Calculated properties

According to PBEsol on HSE06 bands+SOC, cristobalite-type BPO$_4$ [I$\bar{4}$] (P = 8 GPa) (remark: doubtful) has a c-axis electron mobility at 300 K of 215.6 cm2/V·s.